Zr4Cu2O (Fd-3m) by r²SCAN -> net magnetization 0.2 μB/atom
cubic Sc7Sb (No. 225) by r²SCAN -> net magnetization 0.4 μB/atom
tetragonal Tl2ZnNiF6 (No. 123) by r2SCAN+U -> net magnetization 0.0 μB/atom
tetragonal Pd12CuAg3 (No. 123) by r²SCAN -> net magnetization 0.1 μB/atom
K3US4 (P2/c) by r2SCAN+rVV10 -> net magnetization 0.0 μB/atom
KFe3(HAsO4)2(AsO4)2 (C2/c) by r2SCAN+U -> net magnetization 0.0 μB/atom
Rb2AgBr3Cl (Amm2) by r2SCAN+rVV10 -> net magnetization 0.0 μB/atom
tetragonal ScHfAu (No. 99) by r²SCAN -> net magnetization 0.0 μB/atom
Y2VRu3 (P63/mmc) by r²SCAN -> net magnetization 0.0 μB/atom
monoclinic AgNiSe3 (No. 12) by r²SCAN -> net magnetization 0.0 μB/atom
hexagonal TlNiCl3 (No. 194) by r2SCAN+U -> net magnetization 0.0 μB/atom
monoclinic HgOsCl6 (No. 15) by r2SCAN+rVV10 -> net magnetization 0.0 μB/atom